Measurements on ZnN6 (phase not stated) find a formation enthalpy of 52 kcal/mol (298.15 K). With MS1, we obtain for ZnN6 (C2) (remark: doubtful: it includes the strain energy of another functional's geometry) an energy of formation of 0.53 eV per atom.
Calculations on ScAuO2 (R-3m) with vdW-DF2 yield an energy of formation of -2.56 eV per atom.